Computed values

| Compound | Space group | Method | Mixing energy relative to BeCd4S5 and BeHg4S5 in the I-4 structure [meV per atom] |
|---|---|---|---|
| BeCd2Hg2S5 | #1 | HSE06 hybrid DFT | -0.234 |
| BeCdHg3S5 | #1 | DFT (PBEsol) | 0.300 |